{"formula": "PtPdSi₂", "sg": "Pmc2₁, #26", "case": "(010) face, 12.1 Å film", "xc": "rev-vdW-DF2", "vacuum work function [eV]": 5.05}
{"formula": "NiCu", "case": "(101)-cut slab, about 8 Å thick ({111} on the underlying cubic axes), with Al for the outermost Cu", "xc": "DFT-PBE", "vacuum work function [eV]": 4.87}
{"formula": "ordered Ta₀.₅Nb₀.₅Al₃", "sg": "C2/m, #12", "case": "(010) face, 3.8 Å film", "xc": "DFT-r2SCAN", "vacuum work function [eV]": 4.28}
{"formula": "RuNi₂Si₆", "sg": "P-3m1, #164", "case": "(10-10) face, 6.7 Å film", "xc": "BLYP", "vacuum work function [eV]": 4.30}
{"formula": "Nb₂CS₂", "case": "two-dimensional (2D) nanosheet", "xc": "DFT-r2SCAN", "vacuum work function [eV]": 5.66}
{"formula": "WMo₂Si₆", "sg": "C222, #21", "case": "(001) face, 19.9 Å film", "xc": "RPBE", "vacuum work function [eV]": 4.22}
{"formula": "NiSb₂ (nickel diantimonide)", "case": "(100)-cut slab, about 10 Å thick, with As for the outermost Sb", "xc": "DFT-PBE", "vacuum work function [eV]": 4.71}
{"formula": "AuCu", "sg": "P-6m2, #187", "case": "(11-20) face, 5.7 Å film", "xc": "PBEsol+D3(BJ)", "vacuum work function [eV]": 4.70}
{"formula": "GaAlInN3", "sg": "P3m1", "case": "(11-20) surface, 7.6 Å film", "xc": "DFT-PBEsol", "vacuum work function [eV]": 4.62}
{"formula": "YInSSe₂", "case": "Ca substitutional on Y (Ca_Y) in a sheet, 14.3% Ca", "xc": "DFT-PBEsol", "remark": "doubtful", "vacuum work function [eV]": 7.18}
{"formula": "Pt2GeSi", "sg": "Pmc21", "case": "(010) surface, 12.1 Å film", "xc": "WC", "vacuum work function [eV]": 4.70}
{"formula": "orthorhombic tungsten diphosphide", "case": "(010) face, 5.5 Å film", "xc": "DFT (LDA)", "vacuum work function [eV]": 5.21}